Simulation summary

Experimentally, CuYOSe (P4/nmm) has an optical gap of 2.58 eV (polycrystal, bulk). With r²SCAN, we obtain for CuYOSe (space group #129) a computed smallest direct gap of 1.765 eV.